Computed values

Within harmonic transition-state theory on RPBE//rev-vdW-DF2, the surface reaction CNH₂_ads → NH₂_ads + C_ads over Ru(0001) is found to have a log10 of the forward rate coefficient in s⁻¹ at 200 °C of -0.3, a log10 of the forward rate coefficient in s⁻¹ at 300 °C of 2.2, a log10 of the forward rate coefficient in s⁻¹ at 400 °C of 3.9 and a log₁₀(k_−1/s⁻¹), reverse step, per site with θ = 1 for each reacting adsorbate, T = 300 °C of 1.4.